Calculated properties

[PBE0-D3(BJ)//ωB97X-D3(BJ)] gas-phase ligand exchange Rh(acac)(cod) + SiH2Cl2 → Rh(cod)Cl + SiH2ClOC(CH3)(CHC(CH3)(O)), acac: acetylacetonate, cod: 1,5-cyclooctadiene (remark: not checked against measurements; the saddle lies below the separated products): enthalpy of the singlet transition state relative to the separated reactants at 298 K = 50.5 kJ mol⁻¹
[ωB97M-V//PBE0-D3(BJ)] the gas-phase reaction ZrCp2Me2 + HF → ZrCpMe2F + CpH (remark: not checked against measurements; the barrier from the reactants' complex may be much higher): enthalpy of activation, ΔH‡, at T = 298 K for a single step, with separated reactants as the zero of enthalpy = 66.9 kJ mol⁻¹, Δ‡G (one step, 298 K, 1 bar, from separated reactants) = 106 kJ mol⁻¹, Δ‡G (one step, 500 K, 1 bar, from separated reactants) = 133 kJ mol⁻¹, Δ‡G (one step, 700 K, 1 bar, from separated reactants) = 161 kJ mol⁻¹
[PBE0-D3(BJ)] gas-phase reaction ZnH(NiPr2) → ZnH2 + iPrN=CMe2 (remark: not checked against measurements): enthalpy of activation at 298 K (one step) = 156.7 kJ mol⁻¹, single-step entropy of activation, ΔS‡, at 298 K and 1 bar = -5 J/(mol K)
[PBE0-D3(BJ)//ωB97X-D3(BJ)] MoO2Cl2 + HCOOH → MoO2(HCOO)Cl + HCl (gas-phase protonolysis) (remark: the same calculation in ωB97M-V missed its lab check on activation energies; the saddle lies below the separated products): enthalpy of the singlet transition state relative to the separated reactants at 298 K = 22.3 kJ mol⁻¹
[PBE0-D3(BJ)//ωB97X-D3(BJ)] gas-phase protolysis Rh(C2H4)2Cp + HI → Rh(C2H4)2I + CpH (remark: the same calculation in ωB97M-V missed its lab check on activation energies; the saddle lies below the separated products): enthalpy of the singlet transition state relative to the separated reactants at 298 K = 52.5 kJ mol⁻¹
[PW6B95-D3(BJ)//ωB97X-D3(BJ)] abstraction reaction SiCl(CH3)3 + H → SiCl(CH2)(CH3)2 + H2 in the gas phase (remark: the same calculation in ωB97M-V missed its lab check on activation energies): activation enthalpy at 298 K relative to the separated reactants on the doublet surface = 29.8 kJ mol⁻¹
[ωB97M-V//ωB97X-D3(BJ)] ligand redistribution Si(OCH3)4(g) + AlH3(g) → SiH(OCH3)3(g) + AlH2(CH3O)(g) (remark: not checked against measurements; the saddle lies below the separated products): enthalpy of the singlet transition state relative to the separated reactants at 298 K = -29.0 kJ mol⁻¹
[PBE0-D3(BJ)] gas-phase reaction CoI2 + SiH4 → CoHI + SiH3I (remark: not checked against measurements; the saddle lies below the separated products; spin-orbit coupling is treated only roughly; oxidative addition wasn't searched): enthalpy of activation, ΔH‡, at T = 298 K for a single step, with separated reactants as the zero of enthalpy = 67.4 kJ mol⁻¹, activation entropy ΔS‡ at 298 K and 1 bar, elementary step, referenced to the isolated reactants = -116 J/(mol K)
[CCSD(T)//PBE0-D3(BJ)] the gas-phase reaction AlH2(nPr) → AlH + C3H8 (remark: not checked against measurements): enthalpy of activation at 298 K (one step) = 244.7 kJ mol⁻¹
[PBE0-D3(BJ)//ωB97X-D3(BJ)] the gas-phase silylation Co(tmeda)Cl2 + SiH4 → Co(tmeda)(SiH3)Cl + HCl, tmeda: tetramethylethylenediamine (remark: not checked against measurements; the saddle lies below the separated products): activation enthalpy ΔH‡ at 298 K (quartet pathway, relative to isolated reactants) = 134.4 kJ mol⁻¹
[PBE0-D3(BJ)//ωB97X-D3(BJ)] the gas-phase reaction HfCpCl3 + Si(NH2)(OSiH3)3 → Hf(NH2)CpCl2 + SiCl(OSiH3)3, second reactant: a molecular model of an amino group on oxide; surface modeled: silicon oxynitride (remark: not checked against measurements; the saddle lies below the separated products; another of the model's groups binds in the highest saddle, which may lie too low): enthalpy of the singlet transition state relative to the separated reactants at 298 K = 21.5 kJ mol⁻¹
[CCSD(T)//ωB97X-D3(BJ)] vapor-phase oxidative addition (OA) step Ir(CH2CHCH2)(CO)2 + HCl → IrH(CH2CHCH2)Cl(CO)2 (remark: the same calculation in ωB97M-V missed its lab check on activation energies; its basis overbinds saddles with such heavy atoms, so the barrier is probably too low): enthalpy of the singlet transition state relative to the separated reactants at 298 K = 36.7 kJ mol⁻¹
[r2SCAN-D4//PBE0-D3(BJ)] gas-phase reaction SeHF → Se + HF (remark: not checked against measurements; the products need a change of spin): enthalpy of activation at 298 K (one step) = 186.3 kJ mol⁻¹
[r2SCAN-D4//PBE0-D3(BJ)] gas-phase reaction Sn(NHMe)4 → SnH(NHMe)3 + HN=CH2 (remark: not checked against measurements): enthalpy of activation at 298 K (one step) = 207.7 kJ mol⁻¹
[r2SCAN-D4//ωB97X-D3(BJ)] abstraction reaction CoCl2 + H → CoCl + HCl in the gas phase (remark: the same calculation in ωB97M-V missed its lab check on activation energies; the saddle lies below the separated products): transition-state enthalpy relative to the separated reactants at 298 K for the triplet pathway = -141.0 kJ mol⁻¹
[ωB97M-V//PBE0-D3(BJ)] the gas-phase reaction GaMe2(NMe2) → GaHMe2 + MeN=CH2 (remark: not checked against measurements): enthalpy of activation at 298 K (one step) = 165.6 kJ mol⁻¹, one-step activation free energy at 298 K and 1 bar = 166 kJ mol⁻¹, one-step activation free energy at 500 K and 1 bar = 166 kJ mol⁻¹, one-step activation free energy at 700 K and 1 bar = 165 kJ mol⁻¹